First-principles data

a mean-field microkinetic model on r2SCAN+rVV10//rev-vdW-DF2 (worse than guessing on published processes) gives the IrCp(CO)2/NH3 thermal ALD process for Ir on Ir(211) (doses: 10 Pa for 2 s then 100 Pa for 10 s, with 5 s purges) (remark: this model missed its lab check; every site acts as a step edge in the model; the precursor already loosens a ligand as it lands; the model has no sink for the precursor's carbon, so any that stays limits growth; self-limited growth) a net Ir growth per cycle (400 °C) of 4.8 atoms/nm².